Simulation summary

Calculations on YIrSi in Pnma with r2SCAN yield a compression modulus of 152 GPa.
With r2SCAN, we obtain for Y2ScCu in Imm2, #44 a shortest Sc–Cu bond length of 2.69 angstrom and a shortest Y–Cu bond length of 2.97 angstrom.
With HSE06, we obtain for Al2VBr8 in C2/c a calculated smallest direct gap of 4.34 eV.
Calculations on RbVBr3 in P-3c1 with r2SCAN+U+rVV10 yield a shortest V–Br bond length of 2.63 angstrom and a shortest Rb–Br bond length of 3.61 angstrom.
With r2SCAN, we obtain for Ni3Zn in I4/mmm, #139 a maximum ρλ over the transport axes of 9.67 ×10⁻¹⁶ Ω m² and a degree of transport spin polarisation of 69 %.
Calculations on Sr2Pd6AlP in R-3m, #166 with r2SCAN yield a G of 24.6 GPa, a Young's modulus (Y) of 67.8 GPa, a Poisson's ratio σ of 0.38, a density of 7.12 g cm⁻³, a bulk modulus of elasticity of 93.7 GPa and a universal anisotropy index (5G_V/GR + KV/KR − 6) of 1.2.
With r2SCAN, we obtain for FeCo2 in P-3m1, #164 a compression modulus of 200 GPa.
With r2SCAN+U, we obtain for CuZn2Ta2O8 in C2/c a volume of 11 Å³ per atom.
Calculations on C5H5ClN2 in P2_1/c, #14 with r2SCAN+rVV10 yield an energy offset between the first and second valence bands of 0.00 eV.
Calculations on Li2HgZnF8 in C2/m, #12 with r2SCAN yield a modulus of the zinc nuclear quadrupole coupling e²Qq/h of 5.31 MHz and a max. NQR freq. (Zn) of 1.53 MHz.
Calculations on Y2ZnTiO6 in P2_1/c, #14 with r2SCAN + spin-orbit coupling yield a spin-orbit-induced spin splitting in the valence band of 0.00 meV, a valence-band spin-splitting coefficient α of 0.00 eV Å, a conduction-band spin splitting Δc of 0.00 meV and a linear spin-splitting coefficient of the conduction band of 0.00 eV Å.
With r2SCAN, we obtain for AcPdTaO6 in P-31c, #163 an energy offset between the first and second valence bands of 0.00 eV.
With r2SCAN, we obtain for Ca2RhSi2 in C2/m, #12 an ε′(633 nm) of 3.8 and an absorptive part ε2 of the complex permittivity for 633 nm light of 15.
With r2SCAN+U+rVV10, we obtain for Cs2PbNiCl6 in Fm-3m a formation energy relative to the convex hull of 21 meV/atom, a density of 4.30 g cm⁻³ and a DFT+SOC formation energy of -1.638 eV atom⁻¹.
Calculations on Rh2NiGe in Fmmm, #69 with r2SCAN yield a CIE L* of 81, an a* of 1, a CIELAB b* (+ yellow, − blue) of 1 and a chroma in the CIE L*a*b* colour space of 1.
With r2SCAN+rVV10, we obtain for Cs3Sm2DySe6 in C2/m, #12 a formation energy per atom of -2.0 eV atom⁻¹.